Calculated properties

[r2SCAN+rVV10] NbCrC2 [No. 123]: density of states within about 0.4 eV of the Fermi energy = 0.325 states/eV per atom, DOS spin polarization near E_F = 38.08 %, max. atomic spin moment m_s = 2.386 μB, mixing enthalpy with respect to Fm-3m NbC and Fm-3m CrC = 40.69 meV atom⁻¹
[DFT (PBEsol)] TaRuVN3 [No. 143]: density of states within about 0.4 eV of the Fermi energy = 0.568 states/eV per atom
[r2SCAN+D3(BJ)] HfZrTiTe5S [No. 1]: density of states within about 0.4 eV of the Fermi energy = 0.347 states/eV per atom, maximum phonon frequency at Γ (simulation cell) = 290.8 1/cm, mixing enthalpy with respect to R3 HfZrTiS6 and R3 HfZrTiTe6 = 8.582 meV atom⁻¹
[DFT-LDA] PtPbSe [No. 29]: density of states within about 0.4 eV of the Fermi energy = 0.236 states/eV per atom
[GFN1-xTB (tight binding)] MgTi2O4 [No. 227], -1% axial strain in the [001] direction: density of states within about 0.4 eV of the Fermi energy = 1.101 states/eV per atom, E_strained − E_unstrained = 0.076 meV atom⁻¹, σ (uniaxial, tension positive) = -0.298 GPa
[DFT (PBEsol)] HfNb3Ru2Zn2 [No. 107]: density of states within about 0.4 eV of the Fermi energy = 0.783 states/eV per atom, G_VRH = 70.09 GPa, Young's modulus (Voigt–Reuss–Hill average) = 186.0 GPa, maximum phonon frequency at Γ (simulation cell) = 226.7 1/cm, ν_VRH = 0.327, polycrystalline longitudinal elastic wave velocity v_l = 5.159 km/s
[DFT (PBEsol)] Mg2RhAl3 [No. 166]: density of states within about 0.4 eV of the Fermi energy = 0.346 states/eV per atom, G_VRH = 63.30 GPa, Young's modulus (Voigt–Reuss–Hill average) = 156.2 GPa, elastic stiffness constant C11 = 168.4 GPa, elastic stiffness constant C12 = 53.91 GPa, elastic stiffness constant C13 = 54.41 GPa
[rVV10] 1T-PdS2 [P-3m1]: density of states within about 0.4 eV of the Fermi energy = 0.358 states/eV per atom, maximum phonon frequency at Γ (simulation cell) = 305.3 1/cm
[BLYP] MoIr [P4/mmm]: density of states within about 0.4 eV of the Fermi energy = 0.641 states/eV per atom
[DFT (PBEsol)] HfZr3Ta4N4 [I4mm]: density of states within about 0.4 eV of the Fermi energy = 0.443 states/eV per atom, G_VRH = 104.9 GPa, Young's modulus (Voigt–Reuss–Hill average) = 273.5 GPa, maximum phonon frequency at Γ (simulation cell) = 587.8 1/cm, mixing enthalpy with respect to P4/nmm ZrTaN and P4/nmm HfTaN = 0.592 meV atom⁻¹, ν_VRH = 0.304
[r2SCAN meta-GGA] TiVC [I-42d]: density of states within about 0.4 eV of the Fermi energy = 0.520 states/eV per atom
[TASK] Ni2CrS4 [I-42m]: density of states within about 0.4 eV of the Fermi energy = 0.765 states/eV per atom
[DFT (PBEsol)] ordered Sn0.25Si0.25Ge0.5 [No. 6]: density of states within about 0.4 eV of the Fermi energy = 0.076 states/eV per atom, maximum phonon frequency at Γ (simulation cell) = 374.6 1/cm, mixing enthalpy with respect to R3m SnGe3 and R3m SnSi3 = 2.433 meV atom⁻¹
[mBEEF] ordered Ta1.25Nb0.75Pt [No. 107]: density of states within about 0.4 eV of the Fermi energy = 0.738 states/eV per atom
[rSCAN] Pt10InGa [C2/m]: density of states within about 0.4 eV of the Fermi energy = 0.788 states/eV per atom
[optB88-vdW] ZrTi4NbN6 [No. 156]: density of states within about 0.4 eV of the Fermi energy = 0.440 states/eV per atom